DFT results

[DFT-r2SCAN] HfMoTiC3 (P3m1) (remark: doubtful: two programs disagree under PBEsol): c lattice constant = 15.62 angstrom
[DFT-r2SCAN] Ge4Sn2SeTe5 (P3m1) (remark: doubtful): c lattice constant = 22.27 angstrom
[DFT-r2SCAN] CaCu5-type Pt5Sr, -2.4% (10-10) biaxial strain: c lattice constant = 4.254 angstrom, theoretical density = 16.10 g/cc, mean nearest-neighbor separation = 2.721 angstrom, d_min(Sr–first shell) = 3.106 angstrom, first-shell Sr bond distance (max.) = 3.488 angstrom, out-of-plane strain normal to (10-10) = 2.715 % [lab value: unstrained Pt5Sr (Cu5Ca type, P6/mmm): a = 5.397, c = 4.364 Å (X-ray diffraction), density = 16.14 g/cm³]
[DFT-r2SCAN] SnMgF6 (R-3): c lattice constant = 13.75 angstrom, theoretical density = 3.981 g/cc, mean nearest-neighbor separation = 1.971 angstrom [lab value: a = 5.31, c = 13.58 Å (LiSbF6 type)]
[DFT-r2SCAN] Pd5Rh (P4/mmm), -3% (100) biaxial strain: c lattice constant = 11.29 angstrom, theoretical density = 12.18 g/cc, mean nearest-neighbor separation = 2.672 angstrom, d_min(Pd–first shell) = 2.672 angstrom, first-shell Pd bond distance (max.) = 2.868 angstrom, out-of-plane strain normal to (100) = 4.124 %
[r2SCAN+D3(BJ)] CdCl2 (R-3m) (remark: doubtful): c lattice constant = 35.02 angstrom
[DFT-r2SCAN] SnHf2Sb3 (P-4m2), +0.75% (100) biaxial strain: c lattice constant = 8.727 angstrom, theoretical density = 9.694 g/cc, mean nearest-neighbor separation = 2.978 angstrom, d_min(Sn–first shell) = 2.873 angstrom, first-shell Sn bond distance (max.) = 3.088 angstrom, out-of-plane strain normal to (100) = -0.589 %
[DFT-r2SCAN] BSiPN4 (R3), +1.5% biaxial strain in the (10-10) plane: c lattice constant = 13.76 angstrom, theoretical density = 2.491 g/cc, mean nearest-neighbor separation = 1.503 angstrom, d_min(B–first shell) = 1.448 angstrom, first-shell B bond distance (max.) = 1.461 angstrom, out-of-plane strain normal to (10-10) = -0.688 %
[DFT-HSE06] Zn4HgSSe4 (R3m), +0.5% (10-10) biaxial strain: c lattice constant = 50.24 angstrom, theoretical density = 5.652 g/cc, mean nearest-neighbor separation = 2.458 angstrom, d_min(Se–first shell) = 2.464 angstrom, first-shell Se bond distance (max.) = 2.634 angstrom, out-of-plane strain normal to (10-10) = -0.433 %
[DFT-r2SCAN] Au3Hf2Mg (P4/mmm) (remark: doubtful): c lattice constant = 11.11 angstrom
[HSE06+D3] MgTe (P4/nmm) (remark: doubtful: two programs disagree under rev-vdW-DF2): c lattice constant = 5.563 angstrom
[DFT-HSE06] Sn2BiNaO6 (R3) (remark: doubtful: two programs disagree under PBEsol): c lattice constant = 14.02 angstrom